Calculated properties

With RPBE//rev-vdW-DF2, we obtain for the reaction Ru(EtCp)(dmpd)* → Ru(CH3C(CH2)CC(CH2)CH3)(EtCp)* + H* on Ru(10-11) (dmpd: 2,4-dimethylpentadienyl) a transition-state energy referenced to the vapor-phase reactant of 1.49 eV.
With optB88-vdW//rev-vdW-DF2, we obtain for on Rh(211), the step SiH₃OC(CH₃)(CHC(CH₃)(O))(a) → acac(a) + SiH₃(a) (acac: acetylacetonate) (remark: the same calculation in rev-vdW-DF2 missed its lab check; the path may rise further; it probably has a faster way to split; only an estimate, as no saddle converged; further bonds break past the saddle) a transition-state energy referenced to the vapor-phase reactant of -2.30 eV.
Calculations on the bond scission of adsorbed BH₂Br that gives BHBr* and H* on molybdenum (111) with optB88-vdW//rev-vdW-DF2 (remark: the same calculation in rev-vdW-DF2 missed its lab check; only an estimate, as no saddle converged; a reactant or product has no intact minimum) yield a transition-state energy referenced to the vapor-phase reactant of -2.30 eV.
With RPBE//rev-vdW-DF2, we obtain for the bond scission of adsorbed SiH₃F that gives SiH₃* and F* on iridium (111) (remark: it probably has a faster way to split; only an estimate, as no saddle converged; a reactant or product has no intact minimum) a transition-state energy referenced to the vapor-phase reactant of 0.67 eV.
With RPBE//rev-vdW-DF2, we obtain for the reaction Ti(N(CH3)2)4* → Ti(N(CH3)2)3* + N(CH3)2* on Si-terminated C54-TiSi2(111) precovered with 8.8 Cl per nm² (1.82 nm² surface supercell) (remark: the surface itself rearranges; the layer rearranges into a higher form than its reference, and a lower one may exist; may include a further rebuilding of the surface; any barrier to entering the layer is left out; only an estimate, as no saddle converged) a transition-state energy referenced to the vapor-phase reactant of 2.46 eV.